Computed values

compound  symmetry  case  method  remark  result
HfNbZn2  P4/mmm  -  PBEsol  -  N(E) within ~0.4 eV of EF 0.649 states/eV per atom
Ti5MgN6  C2/m, #12  Zr_Ti (site 3 of 3), 1 out of 15  HSEsol  -  N(E) within ~0.4 eV of EF 0.239 states/eV per atom
A15 Nb3Si  Pm-3n, #223  Mg_Si, 1 out of 8  mBEEF  -  N(E) within ~0.4 eV of EF 1.055 states/eV per atom
Ta4Zr3C7  C2/m, #12  Sc_Zr (site 1 of 2), 1 out of 9  optB88-vdW  -  N(E) within ~0.4 eV of EF 0.262 states/eV per atom
Pd2Nb10TiTa3  Pmmm, #47  -  PBEsol  -  N(E) within ~0.4 eV of EF 1.111 states/eV per atom; mixing enthalpy with respect to I4/mmm Ta2Nb5Pd and I4/mmm Ti2Nb5Pd 0.556 meV atom⁻¹
CuMg4O5  I4/mmm, #139  -  r²SCAN+D3(BJ)  -  N(E) within ~0.4 eV of EF 0.105 states/eV per atom; DOS spin polarization near EF -86.41 %; largest local spin magnetic moment μ_spin 0.649 μB
Ti2PdSi2  C2/m  neutral Ti vacancy (site 1 of 2), 30-atom cell  r²SCAN+rVV10+SOC  -  N(E) within ~0.4 eV of EF 0.566 states/eV per atom
beta-Mn-type Al2Mo3C  -  Cu_Mo, 1 out of 12  HSE06  -  N(E) within ~0.4 eV of EF 0.378 states/eV per atom
Y6CaSe8  Fm-3m, #225  -  r²SCAN+SOC  doubtful  N(E) within ~0.4 eV of EF 0.403 states/eV per atom
MoWNbTa  F-43m, #216  W_Mo^{0}, supercell of 32 atoms  r2SCAN  -  N(E) within ~0.4 eV of EF 0.737 states/eV per atom
Ga3Ru2Mg3  P-62m, #189  Co_Ru, 1 out of 6  r2SCAN  -  N(E) within ~0.4 eV of EF 0.476 states/eV per atom
WTaS4  R3m, #160  Ta_W^{0}, supercell of 24 atoms  HSE06+D3(BJ)  -  N(E) within ~0.4 eV of EF 0.362 states/eV per atom
RuCo2Ti3Si3  Amm2, #38  -  HSE06  doubtful: the average over energy may be far from the value at the Fermi level itself, and can even change the other way  N(E) within ~0.4 eV of EF 0.336 states/eV per atom
Hf3S5Te  P3m1, #156  As_S (site 3 of 5), 1 out of 20  HSE06+D3(BJ)  -  N(E) within ~0.4 eV of EF 0.130 states/eV per atom
Al10CuPtW4  Fmmm, #69  Sn_Al (next to 6 Al, 1 Cu, 1 Pt and 4 W), 1 out of 20  r²SCAN+SOC  -  N(E) within ~0.4 eV of EF 0.247 states/eV per atom
Sn4AgPt3Ba2  P-4m2, #115  -  r²SCAN+SOC  -  N(E) within ~0.4 eV of EF 0.482 states/eV per atom
GaBa  I4/mmm, #139  -  TPSS  doubtful: the cells may differ in a second way, such as a distortion that only some of them made, so their differences needn't come from the stated change  N(E) within ~0.4 eV of EF 0.732 states/eV per atom
Zr4Mg3  P63/m, #176  -  PBEsol  -  N(E) within ~0.4 eV of EF 0.883 states/eV per atom; G_VRH 36.31 GPa; aggregate Young's modulus Y (VRH) 93.24 GPa; stiffness matrix element C11 123.5 GPa; stiffness matrix element C12 51.55 GPa; stiffness matrix element C13 39.43 GPa
L12 SnPt3  -  -  WC  -  N(E) within ~0.4 eV of EF 0.348 states/eV per atom
InNiRh2B  P4/mmm, #123  -  HSE12  -  N(E) within ~0.4 eV of EF 0.120 states/eV per atom
Ca2Pt7GaP3  F222  S substituting for P (4-fold site), 1 in 12  r²SCAN+SOC  -  N(E) within ~0.4 eV of EF 0.301 states/eV per atom
Al12NiRu  Amm2, #38  V_Al^{0} (next to 10 Al and 1 Ni), supercell of 42 atoms  PBEsol  -  N(E) within ~0.4 eV of EF 0.364 states/eV per atom
Ti8CN4  R-3m, #166  V_N^{0} (site 1 of 2), supercell of 26 atoms  HSE06  -  N(E) within ~0.4 eV of EF 0.454 states/eV per atom
Ag9Cu3Sn4  Pm  neutral H interstitial, 32-atom cell  LDA  doubtful: the k-mesh, or the interpolation on it, may be too coarse  N(E) within ~0.4 eV of EF 0.282 states/eV per atom
V2AlC MAX phase  P63/mmc  Ag substituting for Al, 1 in 8  r²SCAN+SOC  -  N(E) within ~0.4 eV of EF 0.572 states/eV per atom
AlZnCo2Ir2Ti2  P-4m2, #115  -  PBEsol  -  N(E) within ~0.4 eV of EF 0.459 states/eV per atom; DOS spin polarization near EF 38.46 %; largest local spin magnetic moment μ_spin 0.559 μB
A15 SnMo3  -  Pb_Sn, 1 out of 8  r²SCAN+rVV10+SOC  -  N(E) within ~0.4 eV of EF 0.560 states/eV per atom
YHf5N6  C2/m  neutral N vacancy (site 1 of 2), 36-atom cell  HSE06  -  N(E) within ~0.4 eV of EF 0.252 states/eV per atom
RuYPO  P4/nmm, #129  Ru_Y^{0}, supercell of 32 atoms  N12  doubtful: the average over energy may be far from the value at the Fermi level itself, and can even change the other way  N(E) within ~0.4 eV of EF 0.361 states/eV per atom
SnAlAu2Ba  Cmme, #67  -  r²SCAN+SOC  -  N(E) within ~0.4 eV of EF 0.431 states/eV per atom
MoW3C4  P-6m2, #187  V_Mo^{0}, supercell of 32 atoms  PBEsol  -  N(E) within ~0.4 eV of EF 0.231 states/eV per atom
Ga8Ge  C2/m  Sn substituting for Ga (next to 8 Ga and 1 Ge), 1 in 24  PBEsol  -  N(E) within ~0.4 eV of EF 0.424 states/eV per atom